BInNiRh<sub>2</sub> [P4/mmm] / r2SCAN meta-GGA / net spin moment 0.0 Bohr magnetons per atom
Pr3TmO6 [R-3] / r2SCAN meta-GGA (remark: 4f moments left out) / net spin moment 0.0 Bohr magnetons per atom
PrFe4B4 [P42/n] / r2SCAN meta-GGA / D<sub>calc</sub> 6.86 g/cm^3 / signed distance to the hull of all other phases (positive above) 53 meV/atom / electronic DOS g(E<sub>F</sub>) 0.43 per eV per atom
CoCu<sub>2</sub>O<sub>2</sub>S<sub>2</sub>Sr<sub>2</sub> [I4/mmm] / r2SCAN meta-GGA / D<sub>calc</sub> 5.38 g/cm^3 / signed distance to the hull of all other phases (positive above) 65 meV/atom / cohesive energy of the solid 4.64 eV atom⁻¹
L12 NbRh<sub>3</sub> / r2SCAN meta-GGA / calculated band gap 0.0 eV
MgMnTe<sub>2</sub> [P-4m2] / r2SCAN+U / calculated band gap 2.9 eV
Nb4W3 [R-3m], (0001) surface / the study of adsorption in HSE06+D4 (starting from r2SCAN's structures) (remark: on one of two sides that nearly tie) / hydrogen adsorption energy E<sub>ads</sub> at the HSE06-D4 level -0.97 eV / nitrogen adsorption energy E<sub>ads</sub> at the HSE06-D4 level -2.40 eV / hydrogen adsorption energy minus nitrogen adsorption energy using HSE06 with the D4 dispersion correction 1.43 eV
FeGe<sub>2</sub>LaMn [I-4m2] / r2SCAN meta-GGA / compression modulus 86 GPa
CsAg2BiS3 [P21/c] / r2SCAN meta-GGA / D<sub>calc</sub> 5.73 g/cm^3 / signed distance to the hull of all other phases (positive above) 5 meV/atom / cohesive energy of the solid 3.10 eV atom⁻¹
B1 lanthanum monotelluride / r2SCAN meta-GGA / heat of formation -1.8 eV atom⁻¹ [experiment: formation enthalpy -279.2 kJ/mol (298 K, Knudsen effusion mass spectrometry)]
Be<sub>7</sub>Mg<sub>8</sub>Te<sub>16</sub>Zn [I-4] / HSEsol / volume per atom 27 Å^3/atom
B<sub>3</sub>Pd<sub>7</sub> [P6<sub>3</sub>mc] / r2SCAN meta-GGA / D<sub>calc</sub> 10.47 g/cm^3 / signed distance to the hull of all other phases (positive above) 26 meV/atom / cohesive energy of the solid 4.97 eV atom⁻¹ / electronic DOS g(E<sub>F</sub>) 0.35 per eV per atom
BiSc<sub>2</sub>Se [P6<sub>3</sub>/mmc] / r2SCAN meta-GGA / net spin moment 0.0 Bohr magnetons per atom
Ca<sub>2</sub>HSb [P4/nmm] / r2SCAN meta-GGA / shear modulus of elasticity 34 GPa / Young modulus 81 GPa
ScInS3 [I41/amd] / G₀W₀@r2SCAN / calculated E<sub>g</sub>,dir − E<sub>g</sub> (G0W0, no excitonic effects) 0.03 eV
Pb<sub>2</sub>Pt [I4/mcm] / the RPA on the rivals' mixture (on r2SCAN's orbitals) / energy relative to the competing phase assemblage in the random-phase approximation 4 meV/atom
Al<sub>9</sub>Co<sub>2</sub>Y<sub>3</sub> [Immm] / r2SCAN meta-GGA / compression modulus 93 GPa
N<sub>2</sub>Sc<sub>3</sub>Si [P6<sub>3</sub>/mmc], (20-21) surface / r2SCAN+rVV10 / surface energy 1.8 J/m2
HfO<sub>2</sub> (hafnium dioxide) [Pca2<sub>1</sub>], neutral O vacancy defect, O-rich / r2SCAN meta-GGA / defect formation enthalpy ΔH<sub>f</sub> 6.6 eV
Au<sub>8</sub>SbZn<sub>2</sub> [R-3c], (0001) surface / r2SCAN meta-GGA / surface energy 0.7 J/m2
Bi<sub>16</sub>Gd<sub>15</sub>InO<sub>48</sub> [R3] / r2SCAN meta-GGA / heat of formation -2.4 eV atom⁻¹
C<sub>3</sub>Ta<sub>2</sub>Zr<sub>2</sub> [C2/m], (31-1) surface / r2SCAN meta-GGA / work function Φ 3.8 eV
HgIBr (mercuric bromoiodide) [Cmc2<sub>1</sub>] / r2SCAN+rVV10 / net spin moment 0.0 Bohr magnetons per atom
Hf6Al7 [R-3m] / r2SCAN meta-GGA / D<sub>calc</sub> 8.86 g/cm^3 / signed distance to the hull of all other phases (positive above) -13 meV/atom / cohesive energy of the solid 5.36 eV atom⁻¹ / electronic DOS g(E<sub>F</sub>) 0.39 per eV per atom
BNi<sub>3</sub>O<sub>5</sub> [Pbam] / r2SCAN meta-GGA / compression modulus 203 GPa
Al<sub>2</sub>O<sub>6</sub>Se [P4<sub>2</sub>/mnm] / r2SCAN meta-GGA / net spin moment 0.0 Bohr magnetons per atom
HfMn2 [P63/mmc], (10-10) surface / r2SCAN meta-GGA (remark: on the Mn side of (10−10), N next to Hf, H to Mn) / dissociation barrier of adsorbed NH<sub>3</sub> (r2SCAN) 0.94 eV / E<sub>TS</sub> for NH<sub>3</sub> dissociation in r2SCAN -0.247 eV
NaO<sub>7</sub>V<sub>3</sub> [C2] / r2SCAN+U / net spin moment 0.2 Bohr magnetons per atom
Ca2ZnP2 [Cmc21], (130) surface / r2SCAN+rVV10 / IP 3.6 eV
Hf<sub>2</sub>Mn [Fd-3m] / r2SCAN meta-GGA / volume per atom 19 Å^3/atom
Li<sub>4</sub>P<sub>2</sub>Sr [R-3m] / derived from HSE06, and from the study of doping limits (r2SCAN+rVV10, against HSE06's band edges) / width of the Fermi-level window between the doping limits 2.57 eV
CsOs2O6 [Fd-3m] / r2SCAN+rVV10 / shear modulus of elasticity 89 GPa / Young modulus 222 GPa